Simulation summary

[r2SCAN] Cu2Au8Sn in #12, 119Sn Mössbauer spectrum: isomer shift against CaSnO3 or SnO2 (Sn) = 2.23 mm/s, quadrupole splitting (Sn) = 0.64 mm/s, field gradient Vzz (Sn) = -7.73 ×10²¹ V/m², field gradient's asymmetry (Sn) = 0.10
[r2SCAN+rVV10] La4SnBi2 in #122, 119Sn Mössbauer spectrum: isomer shift against CaSnO3 or SnO2 (Sn) = 1.89 mm/s, quadrupole splitting (Sn) = -0.39 mm/s, field gradient Vzz (Sn) = 4.71 ×10²¹ V/m², field gradient's asymmetry (Sn) = 0.00
[r2SCAN] Hf6RuSn2 in P-62m, 119Sn Mössbauer spectrum: isomer shift against CaSnO3 or SnO2 (Sn) = 1.66 mm/s, quadrupole splitting (Sn) = -1.36 mm/s, field gradient Vzz (Sn) = 16.4 ×10²¹ V/m², field gradient's asymmetry (Sn) = 0.00
[r2SCAN] Sr3Sn2S7 in #55, 119Sn Mössbauer spectrum: isomer shift against CaSnO3 or SnO2 (Sn) = 1.29 mm/s, quadrupole splitting (Sn) = 0.64 mm/s, field gradient Vzz (Sn) = -7.02 ×10²¹ V/m², field gradient's asymmetry (Sn) = 0.79
[r2SCAN] SrAu2Sn2 in #12, 119Sn Mössbauer spectrum: isomer shift against CaSnO3 or SnO2 (Sn) = 1.98 mm/s, quadrupole splitting (Sn) = -0.64 mm/s, field gradient Vzz (Sn) = 7.55 ×10²¹ V/m², field gradient's asymmetry (Sn) = 0.36
[r2SCAN+rVV10] KYSnBr6 in #163, 119Sn Mössbauer spectrum: isomer shift against CaSnO3 or SnO2 (Sn) = 4.24 mm/s, quadrupole splitting (Sn) = -0.07 mm/s, field gradient Vzz (Sn) = 0.88 ×10²¹ V/m², field gradient's asymmetry (Sn) = 0.00
[r2SCAN] Mg5Ga2Sn in #140, 119Sn Mössbauer spectrum: isomer shift against CaSnO3 or SnO2 (Sn) = 2.09 mm/s, quadrupole splitting (Sn) = -0.20 mm/s, field gradient Vzz (Sn) = 2.40 ×10²¹ V/m², field gradient's asymmetry (Sn) = 0.00
[r2SCAN] TmSnGe in #63, 119Sn Mössbauer spectrum: isomer shift against CaSnO3 or SnO2 (Sn) = 2.07 mm/s, quadrupole splitting (Sn) = 1.34 mm/s, field gradient Vzz (Sn) = -16.2 ×10²¹ V/m², field gradient's asymmetry (Sn) = 0.13
[r2SCAN+rVV10] Ba2SnGeSe5 in #36, 119Sn Mössbauer spectrum: isomer shift against CaSnO3 or SnO2 (Sn) = 3.27 mm/s, quadrupole splitting (Sn) = 0.75 mm/s, field gradient Vzz (Sn) = -9.00 ×10²¹ V/m², field gradient's asymmetry (Sn) = 0.11
[r2SCAN] CaSn2F6 in #15, 119Sn Mössbauer spectrum: isomer shift against CaSnO3 or SnO2 (Sn) = 3.30 mm/s, quadrupole splitting (Sn) = 1.59 mm/s, field gradient Vzz (Sn) = -19.0 ×10²¹ V/m², field gradient's asymmetry (Sn) = 0.27
[r2SCAN+rVV10] Zn3SnSb3 in #148, 119Sn Mössbauer spectrum: isomer shift against CaSnO3 or SnO2 (Sn) = 3.04 mm/s, quadrupole splitting (Sn) = -0.14 mm/s, field gradient Vzz (Sn) = 1.64 ×10²¹ V/m², field gradient's asymmetry (Sn) = 0.00
[r2SCAN] Ag2HfSn in #123, 119Sn Mössbauer spectrum: isomer shift against CaSnO3 or SnO2 (Sn) = 1.85 mm/s, quadrupole splitting (Sn) = -2.30 mm/s, field gradient Vzz (Sn) = 27.7 ×10²¹ V/m², field gradient's asymmetry (Sn) = 0.00
[r2SCAN+rVV10] Tl2Zr2SnSe6 in #12, 119Sn Mössbauer spectrum: isomer shift against CaSnO3 or SnO2 (Sn) = 3.69 mm/s, quadrupole splitting (Sn) = 0.19 mm/s, field gradient Vzz (Sn) = -2.24 ×10²¹ V/m², field gradient's asymmetry (Sn) = 0.06
[r2SCAN] Y2Rh2Sn in #15, 119Sn Mössbauer spectrum: isomer shift against CaSnO3 or SnO2 (Sn) = 1.62 mm/s, quadrupole splitting (Sn) = 0.64 mm/s, field gradient Vzz (Sn) = -7.51 ×10²¹ V/m², field gradient's asymmetry (Sn) = 0.38
[r2SCAN+rVV10] CrSnSe2 in #11, 119Sn Mössbauer spectrum: isomer shift against CaSnO3 or SnO2 (Sn) = 3.09 mm/s, quadrupole splitting (Sn) = -0.66 mm/s, field gradient Vzz (Sn) = 7.96 ×10²¹ V/m², field gradient's asymmetry (Sn) = 0.17
[r2SCAN] TbPdSn in Pnma, 119Sn Mössbauer spectrum: isomer shift against CaSnO3 or SnO2 (Sn) = 1.67 mm/s, quadrupole splitting (Sn) = -0.95 mm/s, field gradient Vzz (Sn) = 11.5 ×10²¹ V/m², field gradient's asymmetry (Sn) = 0.01
[r2SCAN] ZnCrSnS4 in #74, 119Sn Mössbauer spectrum: isomer shift against CaSnO3 or SnO2 (Sn) = 2.30 mm/s, quadrupole splitting (Sn) = 0.15 mm/s, field gradient Vzz (Sn) = -1.74 ×10²¹ V/m², field gradient's asymmetry (Sn) = 0.34
[r2SCAN+rVV10] CrSnS3 in #11, 119Sn Mössbauer spectrum: isomer shift against CaSnO3 or SnO2 (Sn) = 2.39 mm/s, quadrupole splitting (Sn) = 0.51 mm/s, field gradient Vzz (Sn) = -5.80 ×10²¹ V/m², field gradient's asymmetry (Sn) = 0.60
[r2SCAN] half-Heusler TmAuSn, 119Sn Mössbauer spectrum: isomer shift against CaSnO3 or SnO2 (Sn) = 1.69 mm/s, quadrupole splitting (Sn) = 0.00 mm/s
[r2SCAN+rVV10] K3Sn2Br7 in I4/mmm, 119Sn Mössbauer spectrum: isomer shift against CaSnO3 or SnO2 (Sn) = 4.05 mm/s, quadrupole splitting (Sn) = 0.17 mm/s, field gradient Vzz (Sn) = -2.02 ×10²¹ V/m², field gradient's asymmetry (Sn) = 0.00
[r2SCAN] BaAg2SnF8 in #10, 119Sn Mössbauer spectrum: isomer shift against CaSnO3 or SnO2 (Sn) = -0.22 mm/s, quadrupole splitting (Sn) = -0.71 mm/s, field gradient Vzz (Sn) = 8.48 ×10²¹ V/m², field gradient's asymmetry (Sn) = 0.22
[r2SCAN] AgSnF5 in #15, 119Sn Mössbauer spectrum: isomer shift against CaSnO3 or SnO2 (Sn) = -0.18 mm/s, quadrupole splitting (Sn) = -1.61 mm/s, field gradient Vzz (Sn) = 19.4 ×10²¹ V/m², field gradient's asymmetry (Sn) = 0.16
[r2SCAN+rVV10] NaSn2VCl8 in #10, 119Sn Mössbauer spectrum: isomer shift against CaSnO3 or SnO2 (Sn) = 4.14 mm/s, quadrupole splitting (Sn) = 0.46 mm/s, field gradient Vzz (Sn) = -5.53 ×10²¹ V/m², field gradient's asymmetry (Sn) = 0.08
[r2SCAN] NiSnP in P21/c, 119Sn Mössbauer spectrum: isomer shift against CaSnO3 or SnO2 (Sn) = 2.19 mm/s, quadrupole splitting (Sn) = -0.65 mm/s, field gradient Vzz (Sn) = 7.35 ×10²¹ V/m², field gradient's asymmetry (Sn) = 0.61